Ni3Sb (I4/mmm), (100) surface, 9.2 Å film
functional: DFT-r2SCAN
surface energy: 1.9 J/m²

CsZnI3 (C2/m), (110) surface, 8.2 Å film
functional: MS2
remark: doubtful: it includes the strain energy of another functional's geometry
surface energy: 0.1 J/m²

Co2Ge, (100) film, thickness ≈ 7 Å, Pt substituted for the outermost Co
functional: DFT-r2SCAN
density of states within about 0.2 eV of the Fermi level: 0.526 states/eV per atom
spin polarisation near the Fermi level: -40.03 %
largest spin moment on one atom: 2.010 μB

AgCuGa2TeSe3 (P1)
functional: SevenNet-0 (machine-learned potential)
formation energy: -0.4 eV per atom

W3MoC2 (P2/m, monoclinic), neutral tungsten vacancy (site 1 of 3), 36-atom host supercell, chemical potentials taken from the elemental phases
functional: mBEEF
remark: doubtful: it includes the strain energy of another functional's geometry
formation energy: 2.1 eV

SnMoSe4, Cl substituting for Se (next to 2 Mo and 1 Sn) in a sheet, 1 in 24
functional: DFT-r2SCAN
remark: doubtful
work function: 5.6 eV

ScRhPt2 (P4/mmm, tetragonal), tantalum substituting for scandium, on 1 of 8 sublattice sites
functional: r2SCAN+SOC
density of states within about 0.4 eV of the Fermi level: 0.709 states/eV per atom

CdHg4Zn3Te8 (Cmm2, orthorhombic), neutral native mercury interstitial, 32 atoms per supercell
functional: DFT-r2SCAN
largest shift of a host atom: 0.322 Å

(001) NbMoSi surface (Pnma, orthorhombic), 4.0 Å thick film
functional: HSE12s
density of states within about 0.2 eV of the Fermi level: 0.759 states/eV per atom

Rh2O3(II)-type Fe2O3, nickel substituting for iron, on 1 of 16 sublattice sites
functional: DFT-PBEsol
remark: doubtful
substitution energy: 0.7 eV

Ge2AlTaO6 (R3)
functional: vdW-DF-C09
mean electron effective mass: 1.64 electron masses

Sc4Pt2AgZn (R-3m), (11-20) surface, 7.0 Å film
functional: AM05
density of states within about 0.2 eV of the Fermi level: 0.852 states/eV per atom

(001) ScPdGa surface (Pnma, orthorhombic), 15.0 Å thick film
functional: DFT (LDA)
theoretical band gap: 0.0 eV

(110) MgAgBi surface (F-43m, cubic), 7.0 Å thick film
functional: DFT-PBEsol
work function: 4.2 eV

(001) Gd2SCl4 surface (C2/c, monoclinic), 6.8 Å thick film
functional: DFT-PBEsol
ionization potential: 5.6 eV

LaScH2I4 (C2/m, monoclinic)
functional: TPSS
remark: doubtful: it includes the strain energy of another functional's geometry
formation energy: -1.2 eV per atom